Calculated properties

## ScCsTl2F6 (I4/m, No. 87)
r2SCAN0 results
calculated minimum vertical band gap: 6.389 eV